## α-cristobalite SiO2(101) with single silanols (one OH per surface Si) at 4.9 per nm², reaction O-Cu(hfac)* + H2O → O-Cu(OH)* + Hhfac (co-reactant's ligand exchange; following O-H* + Cu(hfac)2 → O-Cu(hfac)* + Hhfac; the grafted Cu is bonded to one O of the surface), in-plane supercell area 1.63 nm²
r2SCAN+rVV10 results
remark: this method missed its lab check on barriers; a higher saddle may lie on the way
activation energy with respect to the adsorbed reactant: 1.44 eV
apparent barrier referenced to separated reactants: 0.38 eV
reverse reaction barrier relative to the adsorbed product state: 0.05 eV
overall activation energy, largest rise from any state to a later one, with desorption included: 2.00 eV

## Ge(111) with a monolayer of H (one on each outermost Ge atom), etch step (*Ge)SiBr3 + HF(g) + H2O(g) → *GeH + H2O(g) + SiBr3F(g) (HF breaking the last Si-Ge back bond, with H2O as the proton's relay), A_cell = 1.25 nm²
HSE06-D3(BJ)//r2SCAN+rVV10 results
remark: r2SCAN+rVV10 missed its lab check on barriers; a higher saddle may lie on the way; the saddle covers only a later part of the step
reaction barrier measured from the adsorbed initial state: 1.94 eV
ΔE‡ measured from the separated reactants: 1.17 eV